Calculated properties

amorphous In-Zn-O with In:Zn = 1:3, O atom (bonded to 2 In and 2 Zn; 3.14 Å from the defect) at interstitial H (charge -1; as H on metal; nearest metals Zn at 1.6 Å, Zn at 1.9 Å, In at 2.7 Å, Zn at 2.9 Å and Zn at 2.9 Å)
functional: r2SCAN
remark: such values missed their lab check; a learned potential made the glass; usually not the lowest form at this charge; includes a lasting rearrangement of the glass
C_Q(¹⁷O): 4.27 MHz
EFG tensor asymmetry: 0.89